Calculated properties

Ti4CoGa3 (P4/mmm) | r2SCAN | elastic constant C11 198 GPa | elastic constant C12 78.5 GPa | elastic constant C13 108 GPa | elastic constant C33 187 GPa | elastic constant C44 90.0 GPa | elastic constant C66 73.0 GPa
monoclinic K3ScBr6 (P2_1/c, no. 14) | HSE06 | calculated minimum vertical gap between the valence and conduction bands 4.85 eV | calculated band-gap energy (incl. SOC) 4.69 eV | calculated minimum direct band gap with spin-orbit coupling 4.69 eV
triclinic C14H20Cl4N2O4U (P-1, no. 2) | r²SCAN+rVV10 | N-site Vzz 1.83 ×10²¹ V/m² | ηQ(N) 0.45 | size of the N NMR quadrupolar coupling CQ 0.902 MHz | highest nuclear quadrupole resonance frequency of nitrogen 0.777 MHz | U-site Vzz 73.5 ×10²¹ V/m² | ηQ(U) 0.04
tetragonal Y3Pt2Zn (P4/mmm, no. 123) | r2SCAN | electronic DOS at the Fermi energy 0.54 per eV per atom
PtAgAu2Sn6 (P21/c) | r2SCAN | Drude plasma frequency 3.97 eV | Fermi-surface rms average of vF 6.19 ×10⁵ m/s | interconnect figure of merit ρλ 20.8 ×10⁻¹⁶ Ω m² | minimum plasma energy ħω_p 3.72 eV | ωp,max 4.38 eV | resistivity × MFP along the best axis 17.8 ×10⁻¹⁶ Ω m²
rhombohedral Ac2Ni2Br (R-3m, no. 166) | r²SCAN+rVV10 | Br 4p orbital occupancy per atom 5.3 | centroid of the occupied Br 4p PDOS (EF = 0) -5.80 eV
orthorhombic Ir2ZrGe (Cmcm, no. 63) | r2SCAN | ρλ product along the least favorable axis 24.1 ×10⁻¹⁶ Ω m²
tetragonal ordered Hf1.5Ti0.5Zn (P4/mmm, no. 123) | r2SCAN | Hf 5d orbital occupancy per atom 3.4 | centroid of the occupied Hf 5d PDOS (EF = 0) -1.65 eV | Ti 3d orbital occupancy per atom 2.9 | centroid of the occupied Ti 3d PDOS (EF = 0) -1.06 eV | Zn 3d orbital occupancy per atom 9.9 | centroid of the occupied Zn 3d PDOS (EF = 0) -7.26 eV
monoclinic Na2MnI5 (Cm, no. 8) | r²SCAN+U+rVV10 | magnetic moment on the manganese atom 4.29 Bohr magnetons
monoclinic CaMg2Br6 (C2/m, no. 12) | r²SCAN+rVV10 | size of the Mg NMR quadrupolar coupling CQ 1.19 MHz | highest nuclear quadrupole resonance frequency of magnesium 0.340 MHz
tetragonal BaAu2ZnAl (I-4m2, no. 119) | r2SCAN | ΔHf -0.60 eV/atom
rhombohedral Sc2MgO (R3m, no. 160) | r2SCAN | Drude plasma frequency 2.60 eV | Fermi-surface rms average of vF 3.06 ×10⁵ m/s | interconnect figure of merit ρλ 25.0 ×10⁻¹⁶ Ω m² | minimum plasma energy ħω_p 1.40 eV | ωp,max 3.03 eV | resistivity × MFP along the best axis 18.8 ×10⁻¹⁶ Ω m²
HfPd12In3 (P4/mmm) | r2SCAN | absorptive part of the interband relative permittivity at 3 eV 14 | absorptive part of the interband relative permittivity at 5 eV 6.6
tetragonal Nb2WCr (P4/mmm, no. 123) | r2SCAN | ρλ product along the least favorable axis 8.05 ×10⁻¹⁶ Ω m²
B1 yttrium mononitride | r2SCAN | density-of-states mass of conduction electrons 0.65 m_e | conduction band effective density of states Nc at 300 K 1.3e+19 cm⁻³ | effective mass of holes 0.51 m_e | mdh* 1.3 m_e | effective density of states in the valence band at 300 K 3.7e+19 cm⁻³ | energy separation ΔE to the next valence band 0.00 eV
tetragonal Ir2HfIn (I4/mmm, no. 139) | r2SCAN | volume per atom 16.9 Å³/atom